Simulation summary

Crystal & System & Method & Remark & Shortest bond length Ni-Al [Å] & Longest bond length Ni-Al [Å] & Shortest bond length Ni-Ni [Å] & Longest bond length Ni-Ni [Å] & Bond length Ni-S (to the adsorbate) [Å] \\
\hline
bare (110) face of NiAl & surface Ni atom (bonded to 6 Al and 3 Ni, and to S of the adsorbate; 0.2 Å below the adsorbate-free surface's top heavy atom) beside reacted SOCl2 (split into OS (on Al and Ni) and 2 × Cl (on Al and Ni)), θ = 1.08 nm⁻² & r2SCAN+rVV10 & other products may be lower & 2.36 & 2.75 & 2.67 & 2.86 & 2.17 \\